Simulation summary

| Crystal | Symmetry | Theory | Energy of formation [eV per atom] |
|---|---|---|---|
| VNi$_{2}$Ge | #11 | DFT-r2SCAN | -0.2 |
| Ge7Si9 | Pm | DFT-r2SCAN | 0.0 |
| GeN$_{4}$H$_{10}$F$_{6}$ | #14 | r²SCAN+rVV10 | -1.2 |
| AuSc$_{3}$Ge$_{3}$ | #12 | DFT-r2SCAN | -0.8 |